Task: estimate the r²SCAN ΔSCF on r²SCAN+rVV10 geometries result for an O atom (in C3H9O5Si; bonded to O and C) of the adsorbed product of the step O-SiMe(OMe)2* + O3 → O-Si(OMe)2(OOOMe)* (earlier: SiMe(OMe)3 binds at O-H and loses OMe as MeOH) on (101)-oriented α-cristobalite SiO2 with a single-silanol surface concentration of 4.9 × 10¹⁴ cm⁻² (areal coverage of 0.61 per square nanometer) (remark: its lab check passed, but had no case like this; the product may have lower forms; less sure, as electrons probably drifted into a level that the hole pulls down).
Answer: O 1s binding energy (referenced to the vacuum level of the adsorbate-free surface, calibrated to one measured line) 540.01 eV, O 1s BE shift from the substrate signal 2.04 eV and relaxation contribution to the O 1s chemical shift with respect to the substrate peak -0.09 eV

Q: What does PBEsol ΔSCF on r²SCAN+rVV10 geometries give for a surface O atom (bonded to Hf, and to C of the adsorbate; accepting an H bond from O; 0.6 Å above the adsorbate-free surface's top heavy atom) beside reacted hexafluorobutadiene (split into C4F5 (on O) and F (on Hf)) on aminated monoclinic HfO2(001) slab with 3.8 NH2 and 3.8 OH per nm², both in bridge sites (areal coverage of 0.95 per square nanometer) (remark: its lab check passed, but had no case like this; the surface is metastable, as it has a lower form; other products may be lower)?
A: The O 1s binding energy (referenced to the vacuum level of the adsorbate-free surface, calibrated to one measured line) is 535.72 eV and the O 1s BE shift from the substrate signal is 0.91 eV.